Q: What does DFT (PBEsol) give for Nb substituting for Mo in Mo1 O6 W1 (P4cc, tetragonal) (on 1 of 4 sublattice sites)?
A: The cell parameter a is 5.327 Å, the length of lattice vector c is 7.939 Å and the average distance from the dopant site to its 5 nearest neighbors is 1.918 Å.

Task: estimate the PBE+D3(BJ) result for Si substituting for Ir in CdI2-type IrTe2 (on 1 of 9 sublattice sites).
Answer: cell parameter a 3.945 Å, length of lattice vector c 5.256 Å, average distance from the dopant site to its 6 nearest neighbors 2.722 Å and atomic volume change ΔΩ/Ω_0 0.676 %

Task: estimate the DFT (PBEsol) result for Zr substituting for Sc in In1 N3 Sc2 (Immm, orthorhombic) (on 1 of 10 sublattice sites).
Answer: cell parameter a 3.219 Å, b lattice parameter 4.545 Å, length of lattice vector c 9.617 Å, average distance from the dopant site to its 6 nearest neighbors 2.237 Å and atomic volume change ΔΩ/Ω_0 0.495 %

Q: What does r2SCAN meta-GGA give for Al2 As3 Ga1 (P3m1, trigonal)?
A: The cell parameter a is 4.014 Å and the length of lattice vector c is 9.817 Å.

Task: estimate the DFT (PBE) result for Sr substituting for K in Ag1 As1 K2 (Cmcm, orthorhombic) (on 1 of 16 sublattice sites).
Answer: cell parameter a 10.10 Å, b lattice parameter 7.970 Å, length of lattice vector c 6.113 Å, average distance from the dopant site to its 15 nearest neighbors 3.757 Å and atomic volume change ΔΩ/Ω_0 -0.429 %

Task: estimate the DFT (PBEsol) result for Sc substituting for Zr in As2 Ni1 Zr2 (P6_3/mmc, hexagonal) (8.33% Sc doping).
Answer: cell parameter a 3.911 Å, length of lattice vector c 12.92 Å, average distance from the dopant site to its 9 nearest neighbors 2.803 Å and atomic volume change ΔΩ/Ω_0 0.039 %

Task: estimate the DFT (PBE) result for In substituting for Al in ZnAl (R-3m) (1 in 16).
Answer: cell parameter a 2.908 Å, length of lattice vector c 13.33 Å, average distance from the dopant site to its 12 nearest neighbors 2.933 Å and atomic volume change ΔΩ/Ω_0 2.349 %

Task: estimate the DFT (PBEsol) result for As2 Cd1 O6 (P-31m, trigonal).
Answer: cell parameter a 4.880 Å and length of lattice vector c 4.889 Å
As measured, it has a = 4.83, c = 4.87 Å (PbSb2O6 type).

Task: estimate the DFT (PBE) result for In substituting for Ca in Ca1 Cd1 F4 (R-3m, rhombohedral) (on 1 of 4 sublattice sites).
Answer: cell parameter a 3.901 Å, length of lattice vector c 19.17 Å, average distance from the dopant site to its 8 nearest neighbors 2.352 Å and atomic volume change ΔΩ/Ω_0 0.946 %

Task: estimate the DFT (PBEsol) result for chalcopyrite CuGaSe2 (I-42d).
Answer: cell parameter a 5.594 Å and length of lattice vector c 11.10 Å
As measured, CuGaSe2 (I-42d) has a = 5.618, c = 11.01 Å (chalcopyrite, 298 K).

Q: What does DFT (PBEsol) give for Ti substituting for Ta (site 2 of 3) in C2 Ta3 W1 (P3m1, trigonal) (on 1 of 12 sublattice sites)?
A: The cell parameter a is 3.077 Å, the length of lattice vector c is 9.667 Å, the average distance from the dopant site to its 3 nearest neighbors is 2.129 Å and the atomic volume change ΔΩ/Ω_0 is -0.550 %.

Task: estimate the DFT (PBEsol) result for Sb substituting for Si in C2 Ge1 Si2 Sn1 (Cm, monoclinic) (on 1 of 10 sublattice sites).
Answer: cell parameter a 5.915 Å, b lattice parameter 11.61 Å, length of lattice vector c 3.138 Å, average distance from the dopant site to its 3 nearest neighbors 2.116 Å and atomic volume change ΔΩ/Ω_0 3.622 %

Q: What does DFT (PBEsol) give for As1 Ga1 In1 N1 (P3m1, trigonal) (with +2.4% equibiaxial strain parallel to (0001) in the ordered crystal's frame)?
A: The cell parameter a is 3.692 Å and the length of lattice vector c is 6.489 Å.

Task: estimate the DFT (PBE) result for C substituting for N (site 2 of 4) in N4 Sn3 (P31c, trigonal) (on 1 of 16 sublattice sites).
Answer: cell parameter a 9.292 Å, length of lattice vector c 6.568 Å, average distance from the dopant site to its 3 nearest neighbors 2.122 Å and atomic volume change ΔΩ/Ω_0 0.715 %

Task: estimate the PBE+D3(BJ) result for In substituting for Sn (site 1 of 2) in Pt1 S4 Sn1 (P3m1, trigonal) (on 1 of 6 sublattice sites).
Answer: cell parameter a 3.616 Å, length of lattice vector c 21.29 Å, average distance from the dopant site to its 6 nearest neighbors 2.605 Å and atomic volume change ΔΩ/Ω_0 -1.791 %

Task: estimate the rev-vdW-DF2 result for Ge2 Sb1 Sc1 Te5 (P3m1, trigonal).
Answer: cell parameter a 4.215 Å and length of lattice vector c 17.06 Å

Task: estimate the DFT (PBEsol) result for Pt1 S1 Te1 (P3m1, trigonal).
Answer: cell parameter a 3.832 Å, length of lattice vector c 4.754 Å, ρ_calc 9.744 g cm⁻³, average nearest-neighbor distance ⟨d_NN⟩ 2.536 Å and minimum interatomic distance 2.484 Å

Q: What does DFT (PBE) give for wurtzite CdTe?
A: The cell parameter a is 4.680 Å, the length of lattice vector c is 7.674 Å, the ρ_calc is 5.475 g cm⁻³, the average nearest-neighbor distance ⟨d_NN⟩ is 2.869 Å and the minimum interatomic distance is 2.869 Å.
Measurements on it find a = 4.57, c = 7.47 Å (wurtzite, 298 K) and a density of 5.9 g/cm³ (wurtzite, 300 K).

Task: estimate the DFT (PBEsol) result for Na2 Pt1 (P6_3/mmc, hexagonal).
Answer: cell parameter a 4.870 Å, length of lattice vector c 5.983 Å, ρ_calc 6.516 g cm⁻³, average nearest-neighbor distance ⟨d_NN⟩ 2.871 Å and minimum interatomic distance 2.812 Å

Q: What does rev-vdW-DF2 give for Mo1 Se1 Te1 (P6_3mc, hexagonal)?
A: The cell parameter a is 3.425 Å, the length of lattice vector c is 13.54 Å, the ρ_calc is 7.303 g cm⁻³, the average nearest-neighbor distance ⟨d_NN⟩ is 2.612 Å and the average interlayer distance d is 6.772 Å.

Q: What does DFT (PBEsol) give for Sb substituting for Si in C2 Si1 W1 (R3m, rhombohedral) (on 1 of 7 sublattice sites)?
A: The cell parameter a is 3.110 Å, the length of lattice vector c is 17.00 Å, the average distance from the dopant site to its 4 nearest neighbors is 2.132 Å and the atomic volume change ΔΩ/Ω_0 is 2.847 %.

Q: What does DFT (PBE) give for Pb5S4Se (Immm)?
A: The cell parameter a is 4.276 Å, the b lattice parameter is 6.056 Å, the length of lattice vector c is 21.39 Å, the ρ_calc is 7.455 g cm⁻³, the average nearest-neighbor distance ⟨d_NN⟩ is 3.002 Å and the minimum interatomic distance is 2.989 Å.

Q: What does DFT-LDA give for Ge3 Si2 Sn1 (Imm2, orthorhombic)?
A: The cell parameter a is 4.009 Å, the b lattice parameter is 12.01 Å, the length of lattice vector c is 5.674 Å, the ρ_calc is 4.774 g cm⁻³, the average nearest-neighbor distance ⟨d_NN⟩ is 2.408 Å and the d_min (non-H atoms only) is 2.373 Å.

Q: What does DFT (PBEsol) give for C substituting for N (next to 4 Ga) in Ga2 In1 N3 (I-4m2, tetragonal) ((001) biaxial strain ε_∥ = +2% (ordered-cell indexing), 6.67% C)?
A: The cell parameter a is 3.348 Å, the length of lattice vector c is 13.79 Å, the average distance from the dopant site to its 4 nearest neighbors is 1.992 Å and the atomic volume change ΔΩ/Ω_0 is 0.310 %.

Task: estimate the PBE+D3(BJ) result for Cl substituting for S (site 2 of 2) in S1 Se1 Sn1 (P3m1, trigonal) (on 1 of 8 sublattice sites).
Answer: cell parameter a 3.774 Å, length of lattice vector c 11.81 Å, average distance from the dopant site to its 3 nearest neighbors 2.781 Å and atomic volume change ΔΩ/Ω_0 1.169 %

Task: estimate the r2SCAN meta-GGA result for zincblende ScN (F-43m, cubic).
Answer: cell parameter a 4.872 Å

Q: What does DFT (PBE) give for F substituting for C in C1 Ta1 (I4/mmm, tetragonal) ((001)-oriented, in-plane biaxial strain of -2%, 1 of 16 sites doped)?
A: The cell parameter a is 3.103 Å, the length of lattice vector c is 4.551 Å, the average distance from the dopant site to its 6 nearest neighbors is 2.426 Å and the atomic volume change ΔΩ/Ω_0 is 1.044 %.

Task: estimate the DFT (PBEsol) result for Re substituting for Nb in SbNbTe4 (P2/m) (1 in 4).
Answer: cell parameter a 6.222 Å, b lattice parameter 3.739 Å, length of lattice vector c 7.459 Å, average distance from the dopant site to its 6 nearest neighbors 2.706 Å and atomic volume change ΔΩ/Ω_0 -1.490 %

Task: estimate the DFT (PBEsol) result for Al substituting for Sn (next to 2 Se and 4 Te) in Se1 Sn4 Te3 (C2/m, monoclinic) (6.25% Al doping) (remark: doubtful: the cells may differ in a second way, such as a distortion that only some of them made, so their differences needn't come from the stated change).
Answer: cell parameter a 14.54 Å, b lattice parameter 4.359 Å, length of lattice vector c 7.599 Å and atomic volume change ΔΩ/Ω_0 -0.398 %

Q: What does r²SCAN+rVV10 give for Ge1 In2 Te4 (R-3m, rhombohedral)?
A: The cell parameter a is 4.245 Å, the length of lattice vector c is 40.58 Å, the ρ_calc is 6.393 g cm⁻³, the average nearest-neighbor distance ⟨d_NN⟩ is 2.906 Å and the average interlayer distance d is 13.53 Å.

Task: estimate the r2SCAN meta-GGA result for Sc substituting for La (7-fold site) in La2 O9 Si1 Ti2 (C2/m, monoclinic) (on 1 of 4 sublattice sites).
Answer: cell parameter a 16.59 Å, b lattice parameter 5.751 Å, length of lattice vector c 7.602 Å and atomic volume change ΔΩ/Ω_0 -1.307 %

Task: estimate the DFT (PBEsol) result for Cd substituting for Ti (site 2 of 2) in C3 Ti4 (R-3m, rhombohedral) (on 1 of 16 sublattice sites).
Answer: cell parameter a 3.527 Å, length of lattice vector c 24.40 Å, average distance from the dopant site to its 4 nearest neighbors 2.348 Å and atomic volume change ΔΩ/Ω_0 1.387 %